According to r2SCAN+rVV10, the Au_4 cluster supported on bare rutile TiO2(110) (lowest-energy non-flat-lying structure) (remark: depends on the slab's thickness) has a shortest Au-Au distance within the cluster of 2.50 Å, a shortest distance to a surface O atom of 2.06 Å, a net Bader charge on the cluster of 0.09 e, a net Hirshfeld spin moment on the cluster of 0.0 μB and an adhesion energy against the free cluster frozen in this shape (positive if bound) of 2.79 eV.